Calculations on SrYAgTe₃ (Cmcm) with r2SCAN+rVV10 yield an Ag–Te nearest-neighbor distance of 2.77 Å, an Y–Te nearest-neighbor distance of 3.10 Å and a Sr–Te nearest-neighbor distance of 3.33 Å.

Calculations on PbFCl-type SrClF with r2SCAN yield a Sr–F nearest-neighbor distance of 2.49 Å and a Sr–Cl nearest-neighbor distance of 3.11 Å.

Calculations on La₆Ge₂RuS₁₄ (P3) with r2SCAN yield a Ge–S nearest-neighbor distance of 2.18 Å, a Ru–S nearest-neighbor distance of 2.50 Å and a La–S nearest-neighbor distance of 2.81 Å.

With r2SCAN, we obtain for Y₂HfO₅ (Pnma) a Hf–O nearest-neighbor distance of 1.98 Å and an Y–O nearest-neighbor distance of 2.18 Å.

Calculations on Y3TaO7 (P-1) with r2SCAN yield a Ta–O nearest-neighbor distance of 1.96 Å and an Y–O nearest-neighbor distance of 2.18 Å.

Calculations on WO₃ (P2₁2₁2₁) with r2SCAN yield a W–O nearest-neighbor distance of 1.75 Å.

Calculations on LiPtF₆ (R3̄) with r2SCAN yield a Pt–F nearest-neighbor distance of 1.90 Å and a Li–F nearest-neighbor distance of 2.00 Å.

With r2SCAN, we obtain for β-YF3-type SmF₃ a Sm–F nearest-neighbor distance of 2.35 Å.

Calculations on Pb₂ZrTiO₆ (Cm) with r2SCAN yield a Ti–O nearest-neighbor distance of 1.83 Å, a Zr–O nearest-neighbor distance of 2.01 Å and a Pb–O nearest-neighbor distance of 2.38 Å.

With r2SCAN, we obtain for LiPr2OsO6 (P21/c) an Os–O nearest-neighbor distance of 1.96 Å, a Li–O nearest-neighbor distance of 2.07 Å and a Pr–O nearest-neighbor distance of 2.39 Å.

With r2SCAN, we obtain for Rb3KRe2O9 (P63/mmc) a Re–O nearest-neighbor distance of 1.76 Å, a K–O nearest-neighbor distance of 2.63 Å and a Rb–O nearest-neighbor distance of 2.94 Å.

With r2SCAN+rVV10, we obtain for InNbO3 (R-3) a Nb–O nearest-neighbor distance of 1.91 Å and an In–O nearest-neighbor distance of 2.43 Å.